DFT results

We ran r2SCAN on intermetallic Ba3Pt2Bi3 [Cm] and found that its ΔE_f is -0.9 eV atom⁻¹.
When pyrophanite (manganese metatitanate) [R-3] is calculated with r2SCAN+U, the ΔE_f is -2.8 eV atom⁻¹. In the lab, it shows a formation enthalpy of -1355.6 kJ/mol (298 K).
When Ba2ReO5(CN) [P4mm] is calculated with r2SCAN+rVV10, the ΔE_f is -1.9 eV atom⁻¹.
We ran r2SCAN on CsIrPbH6 (cesium iridium lead hydride) [R3m] and found that its ΔE_f is -0.2 eV atom⁻¹.
When La4As3Te [Pm-3m] is calculated with r2SCAN, the ΔE_f is -1.8 eV atom⁻¹.
When intermetallic Sr2Pb3 [P4/mbm] is calculated with r2SCAN, the ΔE_f is -0.6 eV atom⁻¹.
When HgB4N4 [P-6m2] is calculated with optB86b-vdW, the ΔE_f is -1.1 eV atom⁻¹.
When intermetallic NiCuGa [P4mm] is calculated with r2SCAN, the ΔE_f is -0.2 eV atom⁻¹.
We ran r2SCAN on gamma-magnesium dihydride [Pbcn] and found that its ΔE_f is -0.3 eV atom⁻¹. In experiments on MgH2 (rutile, P42/mnm), the formation enthalpy is -75.3 kJ/mol.
When CsNa2PS4 [I-42m] is calculated with r2SCAN, the ΔE_f is -1.1 eV atom⁻¹.
We ran r2SCAN on monoclinic barium carbonate [P2_1/m] and found that its ΔE_f is -2.4 eV atom⁻¹. In experiments on BaCO3 (witherite, Pnma), the formation enthalpy is -1216.3 kJ/mol, or -2.5212 eV/atom (298 K).
When ordered ZnGe0.5Si0.5As2 [C2] is calculated with r2SCAN+rVV10, the ΔE_f is -0.2 eV atom⁻¹.